Computed values

According to r2SCAN+rVV10, the etch step *AlF2 + *O + HF(g) + H2O(g) → *AlF2-F + *O-H + H2O(g) (HF splitting its H-F bond over AlF2 and O, with H2O as the proton's relay) on a-Al2O3 with 7.2 F atoms/nm² (at a site with one Al that starts bonded to F at 1.65, F at 1.72, O at 1.79 and O at 1.82 Å, 1.11 nm² cell) (remark: not checked against measurements; a better way to the gas may need less; one patch of a glass that a learned potential made; one site of one small amorphous model; other bonds change too; the surface is metastable, as it has a lower form) has an energy required to desorb the volatile reaction product of 1.16 eV.